Computed values

MoRh2Al (space group P4/mmm) by HSE06 => ΔE_f -0.77 eV atom⁻¹
Pt2AuZn (space group Pmm2) by rSCAN (remark: doubtful: it includes the strain energy of another functional's geometry) => ΔE_f -0.22 eV atom⁻¹
VCr2SiC4 (space group P3m1) by r2SCAN => ΔE_f 0.19 eV atom⁻¹
TlMnF6 (space group R-3) by r2SCAN => ΔE_f -2.38 eV atom⁻¹
AuSn (space group Pm-3m) by HSE06 (remark: doubtful: it includes the strain energy of another functional's geometry) => ΔE_f 0.04 eV atom⁻¹; vs experimental value: AuSn (hexagonal, P63/mmc): formation enthalpy = -30.5 kJ/mol (298 K)
MgCuAl (space group Cmcm) by LDA (remark: doubtful: it includes the strain energy of another functional's geometry) => ΔE_f -0.15 eV atom⁻¹
ScPt2Si2 (space group I4/mmm) by PBEsol => ΔE_f -0.95 eV atom⁻¹
Y3Sc3CuSi2 (space group P-62m) by LDA (remark: doubtful: it includes the strain energy of another functional's geometry) => ΔE_f -0.50 eV atom⁻¹
Ga3Al3TeSe2S3 (space group P31m) by r²SCAN+D3(BJ) => ΔE_f -0.80 eV atom⁻¹
ordered W0.5Mo0.5Rh (space group P4/mmm) by SCAN => ΔE_f -0.20 eV atom⁻¹
K2Ca2BiAs (space group P4mm) by r2SCAN => ΔE_f -0.94 eV atom⁻¹
Zr3Ru2NbN6 (space group P3m1) by HSE06 (remark: doubtful: it includes the strain energy of another functional's geometry) => ΔE_f -1.04 eV atom⁻¹
MgNbPt2 (space group P4/mmm) by SCAN+rVV10 => ΔE_f -0.97 eV atom⁻¹
Ca2AlGaO5 (space group Cm) by PBEsol => ΔE_f -2.77 eV atom⁻¹
ordered Mg0.25Zn0.75S0.75Se0.25 (space group R3m) by AM05 => ΔE_f -0.86 eV atom⁻¹
SrGeF6 (strontium hexafluorogermanate) (space group R-3m) by RPA@r²SCAN => ΔE_f -3.25 eV atom⁻¹
Gd3As2Bi (space group P-3m1) by rMS-RPBEl (remark: doubtful: it includes the strain energy of another functional's geometry) => ΔE_f -1.32 eV atom⁻¹
FeNi7 (space group Fm-3m) by SevenNet-0 (machine-learned potential) => ΔE_f -0.01 eV atom⁻¹
SrCaZr2N4 (space group P4mm) by HSE06 => ΔE_f -1.40 eV atom⁻¹
Ga4N3P (space group Cm) by PET-OMAD-S (machine-learned potential) => ΔE_f -0.36 eV atom⁻¹
MgYPt2Si2 (space group P-3m1) by MS-PBEl (remark: doubtful: it includes the strain energy of another functional's geometry) => ΔE_f -0.95 eV atom⁻¹
Rb2PtF4Cl2 (space group I4/mmm) by TPSS (remark: doubtful: it includes the strain energy of another functional's geometry) => ΔE_f -1.82 eV atom⁻¹
Cd2SnSiAs4 (space group I-42m) by PBEsol => ΔE_f -0.05 eV atom⁻¹
ordered In0.2Ga0.8N (space group Imm2) by r²SCAN+rVV10 (remark: doubtful: it includes the strain energy of another functional's geometry) => ΔE_f -0.57 eV atom⁻¹